Simulation summary

Compound  Symmetry  Method  Average volume per atom [Å^3/atom]
ZrInN2  P4/mmm  DFT (PBE)  12.9